First-principles data

- substrate-free Hf0.5Zr0.5O2 film 8 cation layers thick, cut parallel to the (100) plane of the tetragonal P42/nmc crystal, indexed on a 3.6 × 3.6 × 5.2 Å cell, Hf and Zr in alternate planes, with 3 HCl taken up on each face per 37 Å² cell: r²SCAN+rVV10 (remark: not checked against measurements) surface excess stress parallel to the cell edge of length 5.18 Å (positive values indicate tension) -2.04 N/m, transverse surface stress (90° to the 5.18 Å cell axis, tensile > 0) 1.04 N/m, magnitude of the surface shear stress along the 5.18 Å cell edge 0.04 N/m